PBEsol on rescaled r²SCAN geometries run on zirconium nitride [Fm-3m], Br trapped at a vacancy of Zr, bromine with 6 N and 4 Zr in its coordination shell (remark: not checked against measurements; the small cell strains the interstitial, raising its energy) finished: Eb of interstitial Br to the vacancy (no ZPE, Eb > 0 for attraction) = 4.76 eV, Br–vacancy binding energy (relative to interstitial Br, positive for attraction, with r2SCAN ZPE correction) = 4.77 eV